Calculated properties

rev-vdW-DF2 gives CH2(ads) on Ru(0001) (1.9 CH3C5H4/nm² preadsorbed) (surface cell area 1.59 nm²) (remark: this method missed its lab check on clean surfaces; the clean surface's cell may differ in width) a change in E_ads with respect to the pristine surface (positive = less strongly bound) of 0.10 eV.